crystal  system  functional  remark  result
the reaction Zn(C2H5)F* → Zn(C2H5)* + F* on Mo(110)  -  harmonic transition-state theory on optB88-vdW//rev-vdW-DF2  the same calculation in rev-vdW-DF2 missed its lab check on barriers; no saddle, as the path falls straight to the products  log₁₀(k_−1/s⁻¹), reverse step, per site with θ = 1 for each reacting adsorbate, T = 300 °C 7.9; log10 of the reaction probability per incident gas molecule at 300 °C 0.0
TiN (100), bare  reaction RuCp2 → C10H9Ru* + H* (by C-H scission, with the H going to the surface's N; RuCp2 = bis(cyclopentadienyl)ruthenium) at a full inhibitor layer of bis(dimethylamino)dimethylsilane (bound by SiMe2(NMe2)2 → SiC4H12N* + C2H6N*; 1.1 per nm²), less one molecule per cell,, 1.78 nm² slab cell, gas phase at 10 Pa  transition-state theory on r2SCAN+rVV10  not checked against measurements; with estimated vibrations  log10 of the prefactor of the reaction from the adsorbed state in s⁻¹ at 250 °C 12.8; lg(k/s⁻¹) for the reaction starting from the adsorbed state, 250 °C 5.1